Computed values

monoclinic Ag2In5Y4 [P2/m] was studied in DFT (r2SCAN), where its real permittivity ε′ at 633 nm equals -1.0 and its ε2 at 633 nm equals 15.
Within r²SCAN+rVV10 shifted to the HSE06 gap, Cs2RbTaPo4 [I-42m] is found to have a theoretical E_onset − Eg of 0.03 eV, a direct absorption onset at α = 10 μm⁻¹ of 2.30 eV, an α at 589 nm (direct transitions only) of 6.5 per μm and an ideal PCE at 0.5 μm absorber thickness (direct transitions only) of 25.9 %.